First-principles data

The vacancy-carbon pair (V_Al–C_N) in wurtzite AlN (P63mc, hexagonal) (net magnetization 0 μB (q = +2), 1 μB (q = +1)) was studied in r2SCAN + one-dimensional multiphonon theory with HSE06 coupling (remark: it has rearranged away from the named sites; the same atoms are lower as another defect; one charge is never the lowest (negative U); an unsure charge correction; such values missed their lab check badly, and real capture can be far faster), where its σ_p(T = 300 K) for direct multiphonon capture of a hole at a defect of charge +1 equals 7.7e-21 cm².

The silicon self-interstitial (Si_i) in diamond cubic Si (total spin moment of 1 μB in the +1 charge state and 0 μB in the 0 charge state, with a metastable structure in the +1 charge state) was studied in DD-r2SCAN + one-dimensional multiphonon theory with HSE06 coupling (remark: one charge is never the lowest (negative U); one vibration describes it poorly; from an extrapolated curve; such values missed their lab check badly, and real capture can be far faster), where its σ_p(T = 300 K) for direct multiphonon capture of a hole at a defect of charge 0 equals 4.6e-14 cm².

Within DD-r2SCAN + one-dimensional multiphonon theory with HSE06 coupling, F on O's site in α-quartz GeO2 (P3121) (net spin 1 μB at charge 0 and 0 μB at charge -1, in a metastable form at charge 0) (remark: one charge is never the lowest (negative U); it has rearranged away from the named sites; one vibration describes it poorly; near or past the s-wave limit, so it only shows fast capture; such values missed their lab check badly, and real capture can be far faster) is found to have an electron trapping cross-section at room temperature, direct multiphonon mechanism, trap charge 0 before capture of 5.3e-13 cm².

The lithium-aluminum pair (Li_Zn–Al_Ga) in InGaZnO4 (P2/m, monoclinic) (cation-ordered cell, M = 2 μB at charge +1, M = 1 μB at charge 0) was studied in HISS + one-dimensional multiphonon theory with HSE06 coupling (remark: the pair isn't bound at some charges; the carrier changes its orbital on the way; from an extrapolated curve; other routes probably dominate; such values missed their lab check badly, and real capture can be far faster), where its electron trapping cross-section at room temperature, direct multiphonon mechanism, trap charge +1 before capture equals 1.8e-23 cm².

Within HISS + one-dimensional multiphonon theory with HSE06 coupling, Ni on Si's site in Si2N2O (Cmc21) (net spin 4 μB at charge 0 and 3 μB at charge -1) (remark: the spin is unsure; from an extrapolated curve; near or past the s-wave limit, so it only shows fast capture; such values missed their lab check badly, and real capture can be far faster) is found to have a σ_p(T = 300 K) for direct multiphonon capture of a hole at a defect of charge -1 of 2e-14 cm².

The oxygen-hydrogen pair (O_i–H_i) in β-Ga2O3 (total spin moment of 1 μB in the 0 charge state and 0 μB in the -1 charge state, with a metastable structure in the 0 charge state) was studied in DD-r2SCAN + one-dimensional multiphonon theory with HSE06 coupling (remark: one charge is never the lowest (negative U); the carrier changes its orbital on the way; the host also self-traps holes; from an extrapolated curve; near or past the s-wave limit, so it only shows fast capture; such values missed their lab check badly, and real capture can be far faster), where its σ_p(T = 300 K) for direct multiphonon capture of a hole at a defect of charge -1 equals 1.3e-13 cm².

Within HISS + one-dimensional multiphonon theory with HSE06 coupling, Se on As's site next to interstitial H in zinc-blende GaAs (F-43m) (net spin 0 μB at charge +2 and 1 μB at charge +1, in a metastable form at charge +1) (remark: one charge is never the lowest (negative U); the pair isn't bound at some charges; from an extrapolated curve; such values missed their lab check badly, and real capture can be far faster) is found to have an electron trapping cross-section at room temperature, direct multiphonon mechanism, trap charge +2 before capture of 5.3e-14 cm².

The copper interstitial (Cu_i) in sapphire (Al2O3) (total spin moment of 1 μB in the 0 charge state and 0 μB in the -1 charge state, with a metastable structure in the -1 charge state) was studied in r2SCAN + one-dimensional multiphonon theory with HSE06 coupling (remark: one charge is never the lowest (negative U); from an extrapolated curve; such values missed their lab check badly, and real capture can be far faster), where its electron trapping cross-section at room temperature, direct multiphonon mechanism, trap charge 0 before capture equals 2.1e-14 cm².